{"compound": "RuGd3", "space_group": "Pnma", "method": "DFT-r2SCAN", "electron occupation of the 5d subshell per gadolinium atom": 2.1, "DOS-weighted average of E − EF over occupied Gd 5d states [eV]": -1.62, "electron occupation of the 4f subshell per gadolinium atom": 7.0, "DOS-weighted average of E − EF over occupied Gd 4f states [eV]": -5.31, "electron occupation of the 4d subshell per ruthenium atom": 7.5, "DOS-weighted average of E − EF over occupied Ru 4d states [eV]": -2.04}
{"compound": "2H-vanadium(IV) sulfide", "space_group": "P6_3/mmc", "method": "r2SCAN+rVV10", "electron occupation of the 3d subshell per vanadium atom": 3.8, "vanadium 3d band centre (filled states only, valence band top at zero) [eV]": -2.73, "electron occupation of the 3p subshell per sulfur atom": 4.4, "sulfur 3p band centre (filled states only, valence band top at zero) [eV]": -3.32}
{"compound": "V2BaNa2O7", "space_group": "R32", "method": "DFT-r2SCAN", "electron occupation of the 5p subshell per barium atom": 6.0, "barium 5p band centre (filled states only, valence band top at zero) [eV]": -9.77, "electron occupation of the 3d subshell per vanadium atom": 3.0, "vanadium 3d band centre (filled states only, valence band top at zero) [eV]": -2.58, "electron occupation of the 2p subshell per oxygen atom": 4.9, "oxygen 2p band centre (filled states only, valence band top at zero) [eV]": -1.52}
{"compound": "Zn3Zr4Y2N3", "space_group": "C2/c", "method": "DFT-r2SCAN", "electron occupation of the 4d subshell per yttrium atom": 2.0, "DOS-weighted average of E − EF over occupied Y 4d states [eV]": -2.18, "electron occupation of the 4d subshell per zirconium atom": 2.9, "DOS-weighted average of E − EF over occupied Zr 4d states [eV]": -2.41, "electron occupation of the 3d subshell per zinc atom": 9.9, "DOS-weighted average of E − EF over occupied Zn 3d states [eV]": -6.90}
{"compound": "Cu2AgSbS4", "space_group": "I-42m", "method": "DFT-r2SCAN", "electron occupation of the 4d subshell per silver atom": 9.8, "DOS-weighted average of E − EF over occupied Ag 4d states [eV]": -3.78, "electron occupation of the 3d subshell per copper atom": 9.7, "DOS-weighted average of E − EF over occupied Cu 3d states [eV]": -2.11, "electron occupation of the 5s subshell per antimony atom": 1.5, "DOS-weighted average of E − EF over occupied Sb 5s states [eV]": -11.26}
{"compound": "RhPd2Ag2O6", "space_group": "C2/m", "method": "DFT-r2SCAN", "electron occupation of the 2p subshell per oxygen atom": 4.9, "DOS-weighted average of E − EF over occupied O 2p states [eV]": -5.14}
{"compound": "NbAcO4", "space_group": "I4_1/a", "method": "DFT-r2SCAN", "electron occupation of the 6d subshell per actinium atom": 1.0, "actinium 6d band centre (filled states only, valence band top at zero) [eV]": -2.41, "electron occupation of the 5f subshell per actinium atom": 0.4, "actinium 5f band centre (filled states only, valence band top at zero) [eV]": -1.78, "electron occupation of the 4d subshell per niobium atom": 2.6, "niobium 4d band centre (filled states only, valence band top at zero) [eV]": -2.85}
{"compound": "Au2Cs3F", "space_group": "Cmcm", "method": "DFT-r2SCAN", "electron occupation of the 5p subshell per cesium atom": 6.0, "cesium 5p band centre (filled states only, valence band top at zero) [eV]": -7.93, "electron occupation of the 5d subshell per gold atom": 10, "gold 5d band centre (filled states only, valence band top at zero) [eV]": -1.60, "electron occupation of the 2p subshell per fluorine atom": 5.8, "fluorine 2p band centre (filled states only, valence band top at zero) [eV]": -2.73}
{"compound": "GaY6As2Se3", "space_group": "C2/m", "method": "DFT-r2SCAN", "electron occupation of the 4d subshell per yttrium atom": 2.0, "electron occupation of the 4s subshell per gallium atom": 1.2, "DOS-weighted average of E − EF over occupied Ga 4s states [eV]": -6.07, "electron occupation of the 4p subshell per gallium atom": 2.5, "DOS-weighted average of E − EF over occupied Ga 4p states [eV]": -1.17, "electron occupation of the 4s subshell per arsenic atom": 1.5}
{"compound": "Sc4PdC2", "space_group": "Cmcm", "method": "DFT-r2SCAN", "electron occupation of the 3d subshell per scandium atom": 1.7, "DOS-weighted average of E − EF over occupied Sc 3d states [eV]": -2.17, "electron occupation of the 4d subshell per palladium atom": 9.3, "DOS-weighted average of E − EF over occupied Pd 4d states [eV]": -3.67, "electron occupation of the 2p subshell per carbon atom": 3.5, "DOS-weighted average of E − EF over occupied C 2p states [eV]": -2.07}
{"compound": "W2Gd2O7", "space_group": "I4_1/a", "method": "r2SCAN+U", "electron occupation of the 2p subshell per oxygen atom": 4.9, "oxygen 2p band centre (filled states only, valence band top at zero) [eV]": -4.77}
{"compound": "C10H9I3N2", "space_group": "P-1", "method": "r2SCAN+rVV10", "electron occupation of the 5p subshell per iodine atom": 5.2, "iodine 5p band centre (filled states only, valence band top at zero) [eV]": -1.30}
{"compound": "InPt4Y2Ge3", "space_group": "P-4m2", "method": "DFT-r2SCAN", "electron occupation of the 5p subshell per indium atom": 2.2, "DOS-weighted average of E − EF over occupied In 5p states [eV]": -4.05, "electron occupation of the 4s subshell per germanium atom": 1.4, "DOS-weighted average of E − EF over occupied Ge 4s states [eV]": -9.53, "electron occupation of the 4p subshell per germanium atom": 2.9, "DOS-weighted average of E − EF over occupied Ge 4p states [eV]": -4.09}
{"compound": "Ir2InAl", "space_group": "P4/mmm", "method": "DFT-r2SCAN", "electron occupation of the 3p subshell per aluminum atom": 2.1, "DOS-weighted average of E − EF over occupied Al 3p states [eV]": -4.81}
{"compound": "Ca(OH)Cl·4H2O", "space_group": "P-1", "method": "r2SCAN+rVV10", "electron occupation of the 2p subshell per oxygen atom": 5.1, "oxygen 2p band centre (filled states only, valence band top at zero) [eV]": -3.35, "electron occupation of the 1s subshell per hydrogen atom": 0.4, "hydrogen 1s band centre (filled states only, valence band top at zero) [eV]": -6.29, "electron occupation of the 3p subshell per chlorine atom": 5.7, "chlorine 3p band centre (filled states only, valence band top at zero) [eV]": -0.45}
{"compound": "Ag7Te2S2", "space_group": "C2/m", "method": "DFT-r2SCAN", "electron occupation of the 4d subshell per silver atom": 9.8, "DOS-weighted average of E − EF over occupied Ag 4d states [eV]": -4.08, "electron occupation of the 5s subshell per tellurium atom": 1.9, "DOS-weighted average of E − EF over occupied Te 5s states [eV]": -11.43, "electron occupation of the 5p subshell per tellurium atom": 4.7, "DOS-weighted average of E − EF over occupied Te 5p states [eV]": -2.82}